formula & space group & case & functional & remark & substitution energy [eV] \\
\hline
Ga₃N₂P & Imm2, no. 44 & substitutional Si impurity at the P site, substituted fraction x = 1/5 & AM05 & doubtful: it includes the strain energy of another functional's geometry & 1.78 \\